EAM (force field) gives rhombohedral Cu3 Pt1 (R$\bar{3}$m) a cell volume per atom of 12.3 Å³ per atom.
r2SCAN meta-GGA predicts that FrAu3S2 (P-3m1) (on the lattice of FrAg3S2) has a softest optical mode frequency at q = 0 (negative if unstable) of 32.02 cm-1, a mean clamped-ion dielectric constant of 5.252, a long-wavelength index of refraction (isotropic average) of 2.292 and a n$_e$ − n$_o$ of -0.625.
DFT (PBEsol) gives tetragonal B1 C1 Hf2 (I4$_1$/amd) (at the lattice parameters of Hf$_2$CN) a mean density of states in a window of roughly ±0.2 eV centred on E$_F$ of 0.295 states/eV per atom.
MACE-MPA-0 (machine-learned potential) gives tetragonal Bi4 K3 Rb1 Sr4 (I4mm) a Hill-averaged shear modulus G$_H$ of 5.56 GPa, a Young's modulus (Voigt–Reuss–Hill average) of 14.58 GPa, a frequency of the highest optical mode at Γ in the computed cell of 127.9 cm-1, an enthalpy of mixing ΔH$_{mix}$ from the P4/nmm end members RbSrBi and KSrBi of 1.394 meV atom⁻¹, a ν$_{VRH}$ of 0.312 and a longitudinal wave velocity of the polycrystalline aggregate of 2.189 km/s.
DFT-LDA gives Nb5Ge (Cmmm) a formation enthalpy of -0.18 eV/atom.
HSE06 hybrid DFT predicts that tetragonal gallium nitride (GaN) (P4$_2$/mnm) (remark: doubtful: it includes the strain energy of another functional's geometry) has an energy relative to wurtzite of 52.03 meV atom⁻¹.
SCAN+rVV10 gives cubic Ba2 Ir1 O6 Zn1 (Fm$\bar{3}$m) (remark: not the ground state) a maximum spin magnetic moment on a single atom of 1.503 μ_B.
r2SCAN+D3(BJ)-ATM predicts that trigonal Cd1 Cl6 Cs1 Sb1 (P312) has a softest optical mode frequency at q = 0 (negative if unstable) of 22.25 cm-1, a mean clamped-ion dielectric constant of 2.924, a long-wavelength index of refraction (isotropic average) of 1.710 and a n$_e$ − n$_o$ of -0.150.